1. gaseous ZnCl2(NMe3), name: dichloro(trimethylamine)zinc: binary-encounter-Bethe (BEB) theory on Hartree-Fock orbitals with an ωB97M-V threshold (remark: not checked against measurements) σ_max (total electron-impact ionization) 19.1 Å², electron kinetic energy at the ionisation cross-section peak (E_peak) 76 eV
2. gaseous XeF4, name: xenon tetrafluoride: binary-encounter-Bethe (BEB) theory on Hartree-Fock orbitals with an ωB97M-V threshold (remark: not checked against measurements) σ_max (total electron-impact ionization) 7.30 Å², electron kinetic energy at the ionisation cross-section peak (E_peak) 115 eV
3. gaseous Sn(vinyl)2, name: divinyltin: binary-encounter-Bethe (BEB) theory on Hartree-Fock orbitals with an ωB97M-V threshold (remark: not checked against measurements) σ_max (total electron-impact ionization) 14.4 Å², electron kinetic energy at the ionisation cross-section peak (E_peak) 63 eV
4. gaseous PH(OMe), name: hydrido(methoxo)phosphorus: binary-encounter-Bethe (BEB) theory on Hartree-Fock orbitals with an ωB97M-V threshold (remark: not checked against measurements) σ_max (total electron-impact ionization) 8.00 Å², electron kinetic energy at the ionisation cross-section peak (E_peak) 74 eV
5. gaseous GeFBr3, name: tribromofluorogermane: binary-encounter-Bethe (BEB) theory on Hartree-Fock orbitals with an ωB97M-V threshold (remark: not checked against measurements) σ_max (total electron-impact ionization) 14.1 Å², electron kinetic energy at the ionisation cross-section peak (E_peak) 70 eV
6. gaseous MoCl3, name: molybdenum trichloride: binary-encounter-Bethe (BEB) theory on Hartree-Fock orbitals with an ωB97M-V threshold (remark: not checked against measurements; Hartree-Fock's electronic state may differ from DFT's) σ_max (total electron-impact ionization) 13.3 Å², electron kinetic energy at the ionisation cross-section peak (E_peak) 72 eV
7. gaseous Cr(CO)4, name: tetracarbonylchromium: binary-encounter-Bethe (BEB) theory on Hartree-Fock orbitals with an ωB97M-V threshold (remark: not checked against measurements; Hartree-Fock's electronic state may differ from DFT's) σ_max (total electron-impact ionization) 14.0 Å², electron kinetic energy at the ionisation cross-section peak (E_peak) 98 eV
8. gaseous Si(OH)2(OMe)2, name: dihydroxydimethoxysilane: binary-encounter-Bethe (BEB) theory on Hartree-Fock orbitals with an ωB97M-V threshold (remark: not checked against measurements) σ_max (total electron-impact ionization) 13.9 Å², electron kinetic energy at the ionisation cross-section peak (E_peak) 90 eV